First-principles data

crystal; case; method; remark; solute binding energy at the most stable site relative to a substitutional site in bulk Mo, negative if bound [eV]
Cl solute atom in the [001]-tilt Σ5 (210) symmetric grain boundary of bcc Mo; A = 0.89 nm² per solute; RPBE; the same calculation in r2SCAN missed its lab check; -2.34